DFT results

We ran r²SCAN on Nb2Se3S3 (space group P-1) and found that its calculated energy gap is 0.19 eV.

We ran HSE on orthorhombic CsCeZnSe$_2$S (space group Cmcm) and found that its calculated energy gap is 3.11 eV.